DFT results

Task: estimate the HSE result for ZnInPS in R3m.
Answer: calculated energy band gap 1.7 eV

Q: What does r2SCAN+rVV10 give for InCsI3 in Pm-3m, cubic?
A: The density is 4.74 g/cm³, the formation energy with respect to competing phases is 25 meV atom⁻¹, the E_coh per atom is 2.64 eV atom⁻¹ and the total density of states (TDOS) at EF is 0.22 per eV per atom.